First-principles data

Calculations on RaSnF6 (space group R-3) with DD-r2SCANH with spin-orbit coupling yield an Eg^dir − Eg (DD-r2SCANH) of 0.03 eV.
Calculations on As2S3 (space group C2) with DD-r2SCANH with spin-orbit coupling yield an Eg^dir − Eg (DD-r2SCANH) of 0.25 eV.
Calculations on rhombohedral LaFe3IrSb12 (space group R-3) with DD-r2SCANH with spin-orbit coupling yield an Eg^dir − Eg (DD-r2SCANH) of 0.25 eV.
With DD-r2SCANH with spin-orbit coupling, we obtain for Mg2GaNbO6 (space group R3) an Eg^dir − Eg (DD-r2SCANH) of 0.01 eV.
With DD-r2SCANH with spin-orbit coupling, we obtain for ZnCoRhO4 (space group Imma) an Eg^dir − Eg (DD-r2SCANH) of 0.00 eV.
With DD-r2SCANH with spin-orbit coupling, we obtain for Cs5SnP3 (space group P21/c) an Eg^dir − Eg (DD-r2SCANH) of 0.07 eV.
With DD-r2SCANH with spin-orbit coupling, we obtain for layered lithium niobite an Eg^dir − Eg (DD-r2SCANH) of 0.00 eV.
With DD-r2SCANH with spin-orbit coupling, we obtain for rhombohedral NaInSeS (space group R3m) an Eg^dir − Eg (DD-r2SCANH) of 0.30 eV.
With DD-r2SCANH with spin-orbit coupling, we obtain for monoclinic CsAlS2 (space group C2/c) an Eg^dir − Eg (DD-r2SCANH) of 0.01 eV.
With DD-r2SCANH with spin-orbit coupling, we obtain for orthorhombic Cs4GaAlBi4 (space group Pnma) an Eg^dir − Eg (DD-r2SCANH) of 0.00 eV.
Calculations on monoclinic LiAg2SbSeS3 (space group P2_1/c) with DD-r2SCANH with spin-orbit coupling yield an Eg^dir − Eg (DD-r2SCANH) of 0.04 eV.
With DD-r2SCANH with spin-orbit coupling, we obtain for triclinic Ga4Te3Se3 (space group P1) an Eg^dir − Eg (DD-r2SCANH) of 0.02 eV.